Computed values

1. ClF<sub>3</sub> on θ-TaN(0001) with a full NH layer in place of the next N layer, coverage 1.12 per nm², reacted: split into F2Cl (unbound) and HF (with H from the surface, unbound), 1 Cl-F bond opened: rev-vdW-DF2 (remark: an idealized termination) shortest F(adsorbate)-H(surface) bond length 1.00 Å